When a C atom (bonded to 3 H and N; one of 6 alike) of intact adsorbed Al(NMe2)3 on hydroxylated monoclinic HfO2(-111) surface (2.3 terminal OH/nm², 2.3 bridging OH/nm²) (surface concentration Γ = 0.76 nm⁻²) is calculated with PBEsol ΔSCF on r2SCAN+rVV10 geometries (remark: its lab check passed, but had no case like this), the binding energy E_b of the carbon 1s level with respect to the vacuum level of the surface without adsorbates (calibrated to one measured line) is 289.66 eV. When an O atom (bonded to 3 In and 1 Ga; 3.70 Å from the defect) at interstitial H (charge -1; as H on metal; nearest metals Ga at 1.7 Å, In at 1.9 Å, Ga at 3.1 Å, Ga at 3.2 Å and In at 3.2 Å) in amorphous In-Ga oxide (In:Ga = 1:2) is calculated with DFT (r2SCAN) (remark: such values missed their lab check; a learned potential made the glass; usually not the lowest form at this charge; includes a lasting rearrangement of the glass), the oxygen-17 quadrupolar coupling C_Q is 1.93 MHz and the EFG tensor asymmetry is 0.67.